Calculated properties

compound & case & method & remark & result \\
\hline
amorphous HfO2 with 6.7 OH/nm² & reaction [C6H5FN]* + HfCl4 → Cl* + [C6H5FN]HfCl3 at a full inhibitor layer of FC6H4NH2 (bound by FC6H4NH2 + OH* → C6H5NF* + H2O; 3.3 per nm²), less one molecule per cell,, 1.19 nm² cell & HSE06-D3(BJ)//r²SCAN+rVV10 & not checked against measurements; from a constrained structure, not a true saddle; one patch of a glass that a learned potential made & apparent barrier (transition state vs. separated reactants) -1.34 eV; barrier height measured from the adsorbed state 1.69 eV \\
bare W(110) & reaction Hf(OiPr)4 → C12H27HfO4* + H* (by C-H scission; Hf(OiPr)4 = tetraisopropoxohafnium) at a full inhibitor layer of aniline (bound by aniline → C6H6N* + ½ H2; 2.7 per nm²), 1.48 nm² cell & rev-vdW-DF2//r²SCAN+rVV10 & not checked against measurements & apparent barrier (transition state vs. separated reactants) 0.26 eV; barrier height measured from the adsorbed state 1.43 eV; change in transition-state energy due to the inhibitor (inhibited − uninhibited, most favorable site on each) 3.03 eV; energy of the adsorbed products relative to the separated reactants -0.62 eV \\